D022-TiGa3: theory against experiment

Band gap
- calculated, SCAN: 0.00 eV
- calculated, LDA: 0.00 eV
- calculated, PBE+rVV10L: 0.00 eV
- calculated, rev-vdW-DF2: 0.00 eV
- calculated, PBEsol: 0.00 eV
- calculated, PBE: 0.00 eV
- calculated, r2SCAN: 0.00 eV
- calculated, PBE+SOC: 0.00 eV
- calculated, AM05: 0.00 eV
- calculated, WC: 0.00 eV
- calculated, revPBE: 0.00 eV
- calculated, r2SCAN+rVV10: 0.00 eV
- calculated, LAK: 0.00 eV
- calculated, RPBE: 0.00 eV
- lab: 0 eV (tetragonal, a metal, no gap)